Computed values

An O atom (bonded to 2 In and 1 Ga; 3.29 Å from the defect) at interstitial H (charge -1; as a hydroxyl; nearest metals Ga at 2.4 Å, Ga at 2.4 Å, In at 2.6 Å, In at 2.7 Å and In at 2.9 Å) in amorphous InGaZnO4 generated with a cooling rate of 3 K/ps was studied in LAK on r2SCAN geometries (remark: such values missed their lab check; a learned potential made the glass; metals trap two of the electrons, and in HSE06 such forms are almost never as stable as charge +1), where its ¹⁷O NMR quadrupolar coupling parameter C_Q equals 5.16 MHz.